Simulation summary

Calculations on YRh intermetallic in P6_3/mmc, no. 194 with LDA yield an electronic DOS in a window of about ±0.4 eV centered on the Fermi energy of 0.423 states/eV per atom.